Formula; Case; Theory; Remark; Solute segregation energy from its most stable site in bulk W to the most favourable segregation site (negative for exothermic segregation) [eV]
O impurity at the bcc W Σ5 (210)[001] symmetric tilt GB; solute coverage 1.11 atoms/nm²; DFT-PBEsol; the same calculation in r2SCAN missed its lab check; -3.22